Computed values

We ran r²SCAN+D3(BJ) on a sheet of SnGe5S4Se8 (remark: doubtful: it includes the strain energy of another functional's geometry) and found that its enthalpy of mixing from the two-dimensional end members Sn3S2Se4 and Ge3S2Se4 of the same structure type is -0.550 meV atom⁻¹.